{"compound": "Be₄LiN₃", "space_group": "Cmcm", "method": "DFT-r2SCAN", "net magnetization [μ_B/atom]": 0.0}
{"compound": "La4Y2O9", "space_group": "C2/m", "method": "DFT-r2SCAN", "net magnetization [μ_B/atom]": 0.0}
{"compound": "Cu₃S₄Sc₅", "space_group": "R3̄m", "method": "DFT-r2SCAN", "net magnetization [μ_B/atom]": 0.0}
{"compound": "MnTeO3", "space_group": "Pnma", "method": "r2SCAN+U", "net magnetization [μ_B/atom]": 0.0}